First-principles data

Task: estimate the DFT (r2SCAN) result for cubic CaYAgSn (#216).
Answer: imaginary dielectric function ε2 (interband only) at 0.5 eV 19, imaginary dielectric function ε2 (interband only) at 0.75 eV 15, imaginary dielectric function ε2 (interband only) at 1 eV 18, imaginary dielectric function ε2 (interband only) at 1.25 eV 24, imaginary dielectric function ε2 (interband only) at 1.5 eV 21 and imaginary dielectric function ε2 (interband only) at 2 eV 15